DFT results

outward diffusion of O at the Sc-terminated ScSi(010) surface (axes c < a < b, the most weakly bound atom of an adsorbed layer of 5.2 O atoms/nm² (3 per cell), with the others left on the surface, from its most stable site up to 2.15 Å deep to that on the surface) was studied in RPBE + harmonic transition-state theory on rescaled rev-vdW-DF2 geometries and vibrations (remark: not checked against measurements), where its log10 k (k in s⁻¹) at 200 °C equals 6.7, its log10 k (k in s⁻¹) at 300 °C equals 7.9 and its log10 k (k in s⁻¹) at 400 °C equals 8.7.
Within transition-state theory on r2SCAN+rVV10, the reaction Si-O + CH3OH → Si-OCH3 + H-O of one molecule with one Si-O bond in HfSiO4 (amorphous) (at one 1.63 Å bond picked as typical, with the attacked Si bonded to 4 O, and the leaving O to 1 Si and 1 Hf at an angle of 137° to the bond) (remark: not checked against measurements; a learned potential made the glass; other bonds change too; the search is unsure in glasses with a metal; the highest of 2 saddles; includes the molecule's move from another atom, where it may react more easily; the attacked bond doesn't fully break; a higher saddle may lie on the way; no tunnelling or back reaction) is found to have a log₁₀ of the elementary-step rate constant in s⁻¹ once the molecule has reached the bond, at 400 °C of -2.1 and a log₁₀ of the elementary-step rate constant in s⁻¹ once the molecule has reached the bond, at 900 °C of 4.1.